Computed values

tetragonal MoSi₂ (I4/mmm, #139), (001) cleavage with Cu replacing Mo atoms at the fracture plane, C11b structure with 2.44 Cu atoms per nm² (equivalently 1 per 4 2D primitive cells), neutral cell, separation between planes 1.33 Å apart, both cleavage faces terminated by Si | PBEsol on rescaled r2SCAN geometries (remark: not checked against measurements) | change in rigid work of separation per Cu atom relative to the pure crystal -2.01 eV | maximum traction under rigid separation (estimated at the r2SCAN peak-traction opening) 31.2 GPa | relative shift of the maximum traction from the pure-crystal value, estimated at the opening of maximum traction in r2SCAN -13.0 %